DFT results

[SevenNet-0 (machine-learned potential)] trigonal Mg₂ZnO₃ in P-3m1, no. 164, -3% [0001] uniaxial strain (remark: without LO-TO splitting): highest-frequency Γ mode without LO–TO splitting = 604 1/cm